First-principles data

* reaction [As(C4H4O6)(OH)](aq) ⇌ [As(C4H3O6)(OH)]⁻(aq) + H⁺(aq), ligand, in any protonation state: L-tartrate: DLPNO-CCSD(T)/CBS//B3LYP-D4 plus ωB97M-V/SMD solvation with no outer waters and a literature proton hydration energy (remark: the same calculation in ωB97M-V/SMD missed its lab check; the method's mean absolute error on like measurements is 4.4 log units) pKa value at 25 °C 3.7
* the aqueous equilibrium [Pb(C2H7O7P2)(H2O)4]⁺ ⇌ [Pb(C2H6O7P2)(H2O)3] + H2O + H⁺, ligand, in any protonation state: 1-hydroxyethane-1,1-diphosphonate: r2SCAN-D4/SMD//B3LYP-D4 with no outer waters and a literature proton hydration energy (remark: the same calculation in ωB97M-V/SMD missed its lab check; the method's mean absolute error on like measurements is 4.0 log units) pKa value at 25 °C -2.8